Computed values

HfO2 (amorphous, 6.7 surface OH per nm²), Si atom (in a molecule with no bond to the surface; bonded to N and 3 C; one of 2 alike) of intact adsorbed SiMe3(NHSiMe3), adsorbed at a surface density of 0.84 × 10¹⁴ per cm²; HSE06 ΔSCF on r2SCAN+rVV10 geometries (remark: not checked against measurements; one small patch, and a learned potential made the glass); Si 2p3/2 CLS vs. Si bonded to N and 3 C in gas-phase SiMe3(NHSiMe3) -0.41 eV
amorphous In-Ga-Zn oxide (In:Ga:Zn = 1:3:6), O atom (neighbours Ga at 1.88 Å (which has 4 O), Zn at 1.97 Å (4 O), Zn at 2.04 Å (3 O), In at 2.13 Å (5 O); 2.62 Å from the defect) at an O vacancy holding one H (charge +1; as H on metal; the missing O was bonded to 1 Ga and 3 Zn; nearest metals Zn at 1.8 Å, Zn at 1.8 Å, Zn at 2.7 Å, Zn at 2.9 Å and Ga at 2.9 Å); LAK ΔSCF on r2SCAN geometries (remark: not checked against measurements; a learned potential made the glass; includes a lasting rearrangement of the glass; without the cell's charged background, about 0.2 eV higher per unit of positive charge); O 1s core-level binding energy shift relative to the O average in the defect-free film 0.86 eV
sapphire (alumina), Hf-Mg pair (HfAl–MgAl), charge -1, spin 1/2, about C3 symmetry, nucleus: Al with 6 O at 1.85 to 1.98 Å, 5.07 Å from the atom with the most spin, mean of 3 alike; PBEsol on HSE06 geometries; ²⁷Al nuclear quadrupole coupling constant (NQCC) 2.32 MHz; ∫(ρ↑ − ρ↓) dV over the atom's Voronoi cell 0.003 electrons
wurtzite GaN (P63mc), Li on Ga's site next to Si on Ga's site, charge 0, Cs symmetry, local vibrational mode: the 2nd highest of 11, mostly of atoms other than the defect's Si and Li; r2SCAN (remark: may lie within the host's longitudinal optical band); harmonic vibrational frequency 767 cm-1; harmonic wavenumber for ²⁸Si → ³⁰Si isotopic substitution at the Si atom of the defect 765 cm-1
a Ga dangling bond (backed by three N) with added Cl near the interface of SiO2 on the polar faces of Al0.25Ga0.75N, 0.5 Å into the Al0.25Ga0.75N from interface 1, the metal face, (0001), of Al0.25Ga0.75N against SiO2; HSE06 (remark: one site in one model; the site was built around H, so may be tight; a lower structure may be missing; the passivant also bonds to other atoms; not checked against measurements); E_pass (vs. Cl2 molecules, EF at Al0.25Ga0.75N midgap, exothermic if negative) -1.83 eV; ΔE_pass for HCl → 1/2 H2 passivation (exothermic < 0), EF at midgap of Al0.25Ga0.75N -0.85 eV
clean cubic TaN(100) in a distorted geometry, Si atom (in SiH2; bonded to 2 H, and to N of the surface) of reacted SiH3Cl (split into SiH2 (on N and Ta), H (on Ta) and Cl (on Ta)), adsorbed at a surface density of 0.65 × 10¹⁴ per cm²; PBEsol ΔSCF on r2SCAN+rVV10 geometries (remark: not checked against measurements; the thin slab distorts; the surface is metastable, as it has a lower form; the slab is probably too thin, so it may be 0.4 eV off; other products may be lower); Si 2p3/2 CLS (reference: Si bonded to 3 H and Cl in SiH3Cl gas, WF of the adsorbate-free surface added) -3.93 eV
otherwise H-terminated Si(110), band of the bend of SiH bonded to Ge and two Si (2 modes per cell) beside the reacting site before the step PH3(g) → PH2* + H* (at two bonded surface atoms (bare Ge and bare Ge)), lateral cell size 1.3 nm²; r2SCAN+rVV10 (remark: not checked against measurements); surface-normal component of the infrared intensity per cell 1.8 km/mol
reaction HCOOH* → HCO* + OH* on Ru(0001) precovered with 1.3 dmpd per nm², 1.59 nm² cell, dmpd: 2,4-dimethylpentadienyl; rev-vdW-DF2 (remark: this method missed its lab check on clean surfaces' barriers; any barrier to entering the layer is left out); transition-state energy relative to the gas-phase reactant -0.57 eV
bilayer of GaSe-type Ga2SSe (Se-Ga-Ga-S from the bottom) on PtSe2 in AbC BaaB stacking, stacking listed bottom to top, anions in uppercase, layers strained to a common in-plane lattice constant; LDA (remark: not checked against measurements); energy relative to AbC AccA stacking -3.68 meV per unit cell; interlayer distance between facing atomic planes 2.952 angstrom; ΔV (top vacuum − bottom vacuum) -92.1 mV; interlayer shear frequency ωS in the rigid-layer model 16.7 cm-1; rigid-layer breathing mode frequency 27.7 cm-1
WC (tungsten carbide) (No. 187), structure type WC, shear plane (0001), shear direction [1-100], constant 8 GPa confining pressure, otherwise relaxed, stress and strain zeroed after hydrostatic loading; r2SCAN (remark: not checked against measurements); ideal shear strength (first maximum of the true stress) 39.3 GPa; engineering shear strain γm corresponding to the stress maximum 15.7 %
CoSi2 (cobalt disilicide) (No. 225), oxygen trapped by the cobalt vacancy, O coordination: 2 Si, incl. E_f(V_Co) vs. elemental Co, O source: H2O, H2 released; r2SCAN (remark: not checked against measurements); E_sol (no ZPE) 2.33 eV; E_sol (with ZPE) 2.10 eV
amorphous Si4O5N2, reaction Si-O + H2 → Si-H + H-O of one molecule with one Si-O bond, at one 1.65 Å bond picked as typical, with the attacked Si bonded to 2 O and 2 N, and the leaving O to 2 Si at an angle of 139° to the bond; PBE0-D3(BJ) on r2SCAN+rVV10 geometries (remark: barely checked against measurements; a learned potential made the glass; probably about 0.2 eV too low, to judge by coupled cluster on molecules; the highest of 2 saddles); transition-state energy relative to the gas-phase molecule and pristine glass 2.59 eV; activation barrier ΔE‡ referenced to the molecule's most stable precursor state at the bond 2.49 eV
hydroxylated β-Ga2O3(010), with 5.8 terminal OH and 5.8 bridging OH per nm², Cl atom (bonded to Ga of the surface; accepting 3 H bonds from O) of reacted HCl (split into Cl (on Ga) and H (on O)), coverage 0.73 per nm²; r2SCAN ΔSCF on r2SCAN+rVV10 geometries (remark: not checked against measurements; other products may be lower); Cl 2p3/2 BE shift (reference: Cl attached to H in HCl vapor) -4.03 eV; initial-state contribution to the Cl 2p3/2 core-level shift relative to Cl bonded to H in gas-phase HCl -1.47 eV; final-state contribution to the Cl 2p3/2 core-level shift relative to Cl bonded to H in gas-phase HCl -2.56 eV
amorphous Ga-Zn oxide (Ga:Zn = 1:5), Zn atom (bonded to 4 O; 2.62 Å from the defect) at interstitial H (charge +1; as a hydroxyl; nearest metals Zn at 2.4 Å, Zn at 2.5 Å, Zn at 2.5 Å, Zn at 2.6 Å and Zn at 2.6 Å); LAK on r2SCAN geometries (remark: such values missed their lab check; a learned potential made the glass); ⁶⁷Zn quadrupolar coupling constant C_Q -19.3 MHz
SiH4* → SiH3* + H* step on Si-terminated TaSi2(10-12) at a N(CH3)2 precoverage of 3.9 nm⁻², simulation cell of 1.53 nm² in the surface plane; RPBE//rev-vdW-DF2 (remark: the surface itself rearranges; the layer rearranges into a higher form than its reference, and a lower one may exist); ETS − E(separately adsorbed products) 0.56 eV
post-reaction complex for the gas-phase ligand metathesis SiHCl2CH3 + Al(CH3)3 → SiCl2(CH3)2 + AlH(CH3)2, 2S+1 = 1; ωB97M-V//ωB97X-D3(BJ) (remark: not checked against measurements); enthalpy relative to the separated reactants at 298 K -51.7 kJ/mol
4H-SiC (P63mc), Be on Si's site next to interstitial F, in its lowest form at each charge; r2SCAN (remark: not checked against measurements); relaxation volume of the defect with charge 0 9.0 Å^3; dE_f/dε for biaxial strain in the (001) plane, tension positive, q = 0 -122 meV/%; lowest slope of formation energy vs. tensile strain among defect orientations, uniaxial stress along [100], charge 0 -67 meV/%; strain derivative of the defect formation energy for uniaxial stress along [100] (tensile strain positive), charge state 0, maximum over defect orientations -13 meV/%
clean Pt(111) single-crystal surface, ordered monolayer of the carboxylic acid C13H10O2 (R-COOH → RCOO* + ½ H2, R = biphenyl-4-yl), grafting density 5 molecules/nm², 2 per simulation cell; rev-vdW-DF2 (remark: this kind of calculation missed its lab check; such changes were mostly too negative); WF shift vs. uncoated substrate -2.41 eV
gaseous Sb(SMe)3, name: tris(methanethiolato)antimony; ωB97M-V//ωB97X-D3(BJ); Sb 5p weight in the excess-electron MO of the relaxed anion 60 %; S 3p weight in the excess-electron MO of the relaxed anion 34 %; root-mean-square orbital radius r_rms of the excess electron (relaxed anion) 2.3 angstrom
wurtzite aluminum nitride, Pt substitutional on Al (PtAl), q = +1, S = 2/2, n_def = 1×10²⁰ cm⁻³, without phonon–carrier scattering, orientational average; HSE06 (partly with r2SCAN force constants) + T-matrix and Boltzmann transport (remark: the same calculation in r2SCAN missed its lab check on dopants that give free carriers; the defect's scattering is probably a little low; leaves out scattering by the defect's spin or reorientation); reduction in lattice thermal conductivity at 300 K 69 %; additional thermal resistivity at 300 K 6.7 m K/kW
gas-phase dissociative ionization e⁻ + S(OH)(OtBu) → S(OH) + OtBu⁺ (rearranged) + 2 e⁻; CCSD(T)//ωB97X-D3(BJ) (remark: not checked against measurements); thermodynamic threshold (T = 0 K) 8.79 eV
alpha-cristobalite SiO2 (101) surface carrying 4.9 × 10¹⁴ single silanols/cm², band of the O-H stretch of hydrogen-bonded OH bonded to Si (2 modes per cell) at the reacting site before the step Hf-O-H* + ZnEt2 → Hf-O-ZnEt* + C2H6 (earlier: HfCl4 binds at O-H and loses Cl as HCl, then H2O replaces the grafted group's Cl with OH, releasing HCl (three times)), lateral cell size 1.6 nm²; r2SCAN+rVV10 (remark: such values missed their lab check in r2SCAN+rVV10; rough for a hydrogen-bonded group); Morse estimate of the anharmonic vibrational wave number 3072 cm-1
A-lanthanum oxide, Si-vacancy pair (SiLa–VO), charge 0, spin 1/2, on the O site with 4 La at a mean 2.39 Å, about Cs symmetry, nucleus: O with 1 Si at 1.71 Å and 3 La at 2.57 to 2.68 Å, 4.36 Å from the atom with the most spin, mean of 2 alike; HSE06 (remark: this charge is never the stable one); a_iso(¹⁷O) -4.67 MHz; anisotropic ¹⁷O hyperfine coupling constant b (A∥ = a + 2b) -0.47 MHz; ¹⁷O quadrupolar coupling constant CQ -2.97 MHz; asymmetry of the EFG tensor 0.16; ∫(ρ↑ − ρ↓) dV over the atom's Voronoi cell 0.004 electrons; p-orbital spin population in the atom's PAW sphere 0.002 electrons
amorphous Y2O3, one triplet O2 molecule, at one cell's bottleneck, centred 1.6 Å from the nearest atom of the undisturbed glass, closest contact O to O 2.18 Å; transition-state theory on r2SCAN+rVV10 (remark: not checked against measurements; a learned potential made the glass; bonds of the glass change; the search can miss sites where the gas takes an electron or reacts; for the intact gas, which may also react with the glass; the gas reacts beyond the saddle; counted from a lower form of the glass; the gas is partly an ion, which semilocal DFT favours; some of the gas's spin passes to the glass; one of the path's saddles is unconfirmed, so the barrier may be too low; a lower path may be missing; uncertain by an order of magnitude or more; a real film may be far more permeable); log₁₀[P/(mol m⁻¹ s⁻¹ Pa⁻¹)] (that cell, dilute gas, 25 °C) -59.1; log₁₀[P/(mol m⁻¹ s⁻¹ Pa⁻¹)] (that cell, dilute gas, 200 °C) -43.2; log₁₀[P/(mol m⁻¹ s⁻¹ Pa⁻¹)] (that cell, dilute gas, 400 °C) -35.1